At the rev-vdW-DF2//r2SCAN+rVV10 level, the ligand transfer F* + TiCl4 → Cl* + TiFCl3, which hands Cl to a top Al atom (originally bonded to 2 O and 2 F) on fluorinated alpha-Al2O3(0001), 10.2 F/nm² (A = 1.37 nm² per surface cell) (remark: not checked against measurements; the starting site has a lower form) shows a relative energy of the most stable bound configuration found, referenced to the separated reactants of -0.89 eV and a ΔE_reaction, most strongly bound state found to noninteracting products of 0.89 eV.

According to HSE06-D3(BJ)//r2SCAN+rVV10, the ligand transfer F* + AlCl(CH3)2 → CH3* + AlFCl(CH3), which hands CH3 to a top Zn atom (originally bonded to 5 F) on (110) ZnF2 (A = 1.65 nm² per surface cell) (remark: not checked against measurements) has a relative energy of the most stable bound configuration found, referenced to the separated reactants of -2.42 eV and a ΔE_reaction, most strongly bound state found to noninteracting products of 2.74 eV.

According to ωB97M-V//r2SCAN+rVV10, the ligand transfer F* + Al(CH3)3 → CH3* + AlF(CH3)2, which hands CH3 to a top Hf atom (originally bonded to 5 F and 3 O) on HfO2(-111) (monoclinic, fluorinated surface, 18.3 F/nm²) (A = 1.31 nm² per surface cell) (remark: not checked against measurements; the starting site has a lower form; the surface is metastable, as it has a lower form) has a relative energy of the most stable bound configuration found, referenced to the separated reactants of -1.74 eV and a ΔE_reaction, most strongly bound state found to noninteracting products of 1.92 eV.

At the rev-vdW-DF2//r2SCAN+rVV10 level, the ligand transfer F* + BCl3 → Cl* + BFCl2, which hands Cl to a top Al atom (originally bonded to 5 F) on α-AlF3(01-12) at its fivefold site (1.92 nm² cell) (remark: not checked against measurements) shows a relative energy of the most stable bound configuration found, referenced to the separated reactants of -1.14 eV.

At the HSE06-D3(BJ)//r2SCAN+rVV10 level, the ligand transfer F* + Al(CH3)3 → CH3* + AlF(CH3)2, which hands CH3 to a top Hf atom (originally bonded to 6 F) on amorphous HfOF2 (1.39 nm² cell) (remark: not checked against measurements; one site of one small amorphous model) shows a relative energy of the most stable bound configuration found, referenced to the separated reactants of -2.07 eV and a ΔE_reaction, most strongly bound state found to noninteracting products of 2.29 eV.

According to r2SCAN+rVV10, the ligand transfer F* + SnCl4 → Cl* + SnFCl3, which hands Cl to a top In atom (originally bonded to 6 F) on (01-12) InF3 (A = 1.17 nm² per surface cell) (remark: not checked against measurements) has a relative energy of the most stable bound configuration found, referenced to the separated reactants of -1.85 eV and a ΔE_reaction, most strongly bound state found to noninteracting products of 1.85 eV.

At the RPBE//r2SCAN+rVV10 level, the ligand transfer F* + SiCl(CH3)3 → Cl* + SiF(CH3)3, which hands Cl to a top Hf atom (originally bonded to 6 F) on HfF4(100) (1.52 nm² cell) (remark: not checked against measurements) shows a relative energy of the most stable bound configuration found, referenced to the separated reactants of -0.07 eV and a ΔE_reaction, most strongly bound state found to noninteracting products of 0.08 eV.